Formula & Symmetry & Theory & Result \\
\hline
cubic BaCa$_3$Cu & Pm$\bar{3}$m & r2SCAN meta-GGA & unscreened Drude plasma energy 2.77 eV; lowest plasmon frequency 4.12 eV; width Δ(ħω) of the transparency band above the plasmon 0.00 eV; quasi-static Q$_{LSPR}$ (−ε$_1$/ε$_2$) at 633 nm 0.83; total solar absorptance of an opaque surface 40 %; visible light transmission (VLT) through a 10 nm film 47 % \\
SrNi2Sn & Pmma & r2SCAN meta-GGA & unscreened Drude plasma energy 3.48 eV; minimum unscreened plasma energy over polarizations 3.26 eV; lowest plasmon frequency 12.36 eV; quasi-static Q$_{LSPR}$ (−ε$_1$/ε$_2$) at 633 nm 0.36; total solar absorptance of an opaque surface 39 %; visible light transmission (VLT) through a 10 nm film 36 % \\
monoclinic Mg$_2$AuZn & P2$_1$/m & r2SCAN meta-GGA & unscreened Drude plasma energy 6.71 eV; minimum unscreened plasma energy over polarizations 5.97 eV; lowest plasmon frequency 9.95 eV; quasi-static Q$_{LSPR}$ (−ε$_1$/ε$_2$) at 633 nm 0.89; total solar absorptance of an opaque surface 23 %; visible light transmission (VLT) through a 10 nm film 22 % \\
tetragonal FeNiRh$_4$Ga$_2$ & P4/mmm & r2SCAN meta-GGA & unscreened Drude plasma energy 4.32 eV; minimum unscreened plasma energy over polarizations 4.11 eV; lowest plasmon frequency 17.03 eV; total solar absorptance of an opaque surface 42 %; visible light transmission (VLT) through a 10 nm film 15 %; width of the hyperbolic frequency range 0.00 eV \\
tetragonal YPt$_3$Sn & I4mm & r2SCAN meta-GGA & unscreened Drude plasma energy 4.09 eV; minimum unscreened plasma energy over polarizations 3.89 eV; lowest plasmon frequency 12.49 eV; total solar absorptance of an opaque surface 43 %; visible light transmission (VLT) through a 10 nm film 21 %; width of the hyperbolic frequency range 0.00 eV \\
hexagonal ScAuZn$_4$ & P6/mmm & r2SCAN meta-GGA & unscreened Drude plasma energy 4.98 eV; minimum unscreened plasma energy over polarizations 4.61 eV; lowest plasmon frequency 11.86 eV; quasi-static Q$_{LSPR}$ (−ε$_1$/ε$_2$) at 633 nm 0.43; total solar absorptance of an opaque surface 35 %; visible light transmission (VLT) through a 10 nm film 29 % \\
orthorhombic TaWTe$_4$ & Pmn2$_1$ & r2SCAN+rVV10 & unscreened Drude plasma energy 2.39 eV; minimum unscreened plasma energy over polarizations 1.30 eV; lowest plasmon frequency 19.07 eV; total solar absorptance of an opaque surface 60 %; visible light transmission (VLT) through a 10 nm film 42 %; width of the hyperbolic frequency range 0.00 eV \\
monoclinic Zr$_8$C$_4$N$_3$ & C2/m & r2SCAN meta-GGA & unscreened Drude plasma energy 3.57 eV; minimum unscreened plasma energy over polarizations 3.39 eV; lowest plasmon frequency 16.48 eV; quasi-static Q$_{LSPR}$ (−ε$_1$/ε$_2$) at 633 nm 0.01; total solar absorptance of an opaque surface 49 %; visible light transmission (VLT) through a 10 nm film 38 % \\
monoclinic La$_3$Co$_2$Al$_3$ & C2/m & r2SCAN meta-GGA & unscreened Drude plasma energy 2.41 eV; minimum unscreened plasma energy over polarizations 1.90 eV; lowest plasmon frequency 13.31 eV; total solar absorptance of an opaque surface 43 %; visible light transmission (VLT) through a 10 nm film 22 %; width of the hyperbolic frequency range 0.00 eV \\
hexagonal Sc$_4$GaSnC$_2$ & P$\bar{6}$m2 & r2SCAN meta-GGA & unscreened Drude plasma energy 4.49 eV; minimum unscreened plasma energy over polarizations 0.27 eV; lowest plasmon frequency 12.95 eV; quasi-static Q$_{LSPR}$ (−ε$_1$/ε$_2$) at 633 nm 0.04; total solar absorptance of an opaque surface 47 %; visible light transmission (VLT) through a 10 nm film 34 % \\
Ba2RuZnN & P4/mmm & r2SCAN+rVV10 & unscreened Drude plasma energy 4.41 eV; minimum unscreened plasma energy over polarizations 3.62 eV; lowest plasmon frequency 7.61 eV; quasi-static Q$_{LSPR}$ (−ε$_1$/ε$_2$) at 633 nm 0.52; total solar absorptance of an opaque surface 42 %; visible light transmission (VLT) through a 10 nm film 40 % \\
hexagonal Ba$_2$Ni & P6$_3$mc & r2SCAN+rVV10 & unscreened Drude plasma energy 2.29 eV; lowest plasmon frequency 5.68 eV; quasi-static Q$_{LSPR}$ (−ε$_1$/ε$_2$) at 633 nm 0.05; total solar absorptance of an opaque surface 48 %; visible light transmission (VLT) through a 10 nm film 34 %; width of the hyperbolic frequency range 0.00 eV \\
tetragonal Ba$_2$Au$_4$InGe$_3$ & P$\bar{4}$m2 & r2SCAN meta-GGA & unscreened Drude plasma energy 4.59 eV; minimum unscreened plasma energy over polarizations 3.78 eV; lowest plasmon frequency 11.61 eV; quasi-static Q$_{LSPR}$ (−ε$_1$/ε$_2$) at 633 nm 0.22; total solar absorptance of an opaque surface 40 %; visible light transmission (VLT) through a 10 nm film 32 % \\
monoclinic ordered Sr$_{0.5}$Ca$_{0.5}$LaS$_2$ & P2/m & r2SCAN+rVV10 & unscreened Drude plasma energy 3.90 eV; minimum unscreened plasma energy over polarizations 3.39 eV; lowest plasmon frequency 1.75 eV; width Δ(ħω) of the transparency band above the plasmon 0.00 eV; total solar absorptance of an opaque surface 57 %; visible light transmission (VLT) through a 10 nm film 81 % \\
Nb5CuSn3 & P63/mcm & r2SCAN meta-GGA & unscreened Drude plasma energy 2.53 eV; minimum unscreened plasma energy over polarizations 2.33 eV; lowest plasmon frequency 17.99 eV; total solar absorptance of an opaque surface 44 %; visible light transmission (VLT) through a 10 nm film 25 %; width of the hyperbolic frequency range 0.00 eV \\
tetragonal BaNiCuSb$_2$ & I$\bar{4}$m2 & r2SCAN meta-GGA & unscreened Drude plasma energy 3.70 eV; minimum unscreened plasma energy over polarizations 3.12 eV; lowest plasmon frequency 12.66 eV; quasi-static Q$_{LSPR}$ (−ε$_1$/ε$_2$) at 633 nm 0.09; total solar absorptance of an opaque surface 49 %; visible light transmission (VLT) through a 10 nm film 42 % \\
orthorhombic CaLaNiCu & Amm2 & r2SCAN meta-GGA & unscreened Drude plasma energy 3.61 eV; minimum unscreened plasma energy over polarizations 2.77 eV; lowest plasmon frequency 10.75 eV; quasi-static Q$_{LSPR}$ (−ε$_1$/ε$_2$) at 633 nm 0.24; total solar absorptance of an opaque surface 40 %; visible light transmission (VLT) through a 10 nm film 29 % \\
tetragonal CaZr$_2$Zn$_3$ & P4/mmm & r2SCAN meta-GGA & unscreened Drude plasma energy 2.76 eV; minimum unscreened plasma energy over polarizations 1.87 eV; lowest plasmon frequency 13.84 eV; total solar absorptance of an opaque surface 46 %; visible light transmission (VLT) through a 10 nm film 23 %; width of the hyperbolic frequency range 0.00 eV \\
MgTiCu4Zn2 & P4/mmm & r2SCAN meta-GGA & unscreened Drude plasma energy 4.46 eV; minimum unscreened plasma energy over polarizations 4.31 eV; lowest plasmon frequency 13.52 eV; total solar absorptance of an opaque surface 41 %; visible light transmission (VLT) through a 10 nm film 28 %; width of the hyperbolic frequency range 0.00 eV \\
monoclinic CaPt$_2$Si$_3$ & C2/m & r2SCAN meta-GGA & unscreened Drude plasma energy 3.57 eV; minimum unscreened plasma energy over polarizations 1.59 eV; lowest plasmon frequency 17.96 eV; total solar absorptance of an opaque surface 43 %; visible light transmission (VLT) through a 10 nm film 24 %; width of the hyperbolic frequency range 0.00 eV \\
hexagonal SrNi$_2$Al & P6$_3$/mmc & r2SCAN meta-GGA & unscreened Drude plasma energy 4.87 eV; minimum unscreened plasma energy over polarizations 2.17 eV; lowest plasmon frequency 5.71 eV; quasi-static Q$_{LSPR}$ (−ε$_1$/ε$_2$) at 633 nm 0.22; total solar absorptance of an opaque surface 41 %; visible light transmission (VLT) through a 10 nm film 35 % \\
monoclinic CuAg$_3$ & C2/m & r2SCAN meta-GGA & unscreened Drude plasma energy 8.54 eV; minimum unscreened plasma energy over polarizations 8.39 eV; quasi-static Q$_{LSPR}$ (−ε$_1$/ε$_2$) at 633 nm 7.0; total solar absorptance of an opaque surface 13 %; visible light transmission (VLT) through a 10 nm film 56 %; width of the hyperbolic frequency range 0.00 eV \\
cubic MnPt$_6$In & Fm$\bar{3}$m & r2SCAN meta-GGA & unscreened Drude plasma energy 4.85 eV; quasi-static Q$_{LSPR}$ (−ε$_1$/ε$_2$) at 633 nm 0.11; total solar absorptance of an opaque surface 35 %; visible light transmission (VLT) through a 10 nm film 13 %; average interband ε₂ between 800 and 2500 nm 44 \\
orthorhombic AgAuSn$_2$Se$_4$ & Fmm2 & r2SCAN+rVV10 & unscreened Drude plasma energy 3.00 eV; minimum unscreened plasma energy over polarizations 0.89 eV; lowest plasmon frequency 14.55 eV; total solar absorptance of an opaque surface 64 %; visible light transmission (VLT) through a 10 nm film 59 %; width of the hyperbolic frequency range 0.70 eV \\